With DFT (r2SCAN), we obtain for CrSb₂O₂Se₃ (space group I4/mmm) an atomic volume of 17.9 Å³ per atom. Calculations on SrIrSiO₆ (space group P312) with hybrid DFT (HSE06) yield a calculated minimum direct band gap of 1.67 eV.